{"compound": "strontium manganese oxide (Sr4MnO5)", "space_group": "P2_1/m, no. 11", "method": "r²SCAN+U", "formation enthalpy [eV atom⁻¹]": -2.77}
{"compound": "europium aluminum tantalum oxide (Eu2AlTaO6)", "space_group": "Fm-3m, no. 225", "method": "r2SCAN meta-GGA", "formation enthalpy [eV atom⁻¹]": -3.33}
{"compound": "rubidium bismuth sulfide (RbBiS2)", "space_group": "P6_3/mmc, no. 194", "method": "r2SCAN meta-GGA", "formation enthalpy [eV atom⁻¹]": -0.88}
{"compound": "Cs3As5O9", "space_group": "P31m", "method": "r²SCAN+rVV10", "formation enthalpy [eV atom⁻¹]": -1.57}
{"compound": "magnesium ruthenium hydride (Mg2RuH4)", "space_group": "Cmcm, no. 63", "method": "r²SCANh", "formation enthalpy [eV atom⁻¹]": -0.45}
{"compound": "SnV2O5", "space_group": "Pmmn", "method": "r²SCAN+rVV10", "formation enthalpy [eV atom⁻¹]": -2.33}
{"compound": "β-NaFeO2-type cadmium germanium nitride", "method": "r²SCANh", "formation enthalpy [eV atom⁻¹]": -0.11}
{"compound": "manganese iron boride (Mn2FeB2)", "space_group": "P4/mbm, no. 127", "method": "r2SCAN meta-GGA", "formation enthalpy [eV atom⁻¹]": -0.34}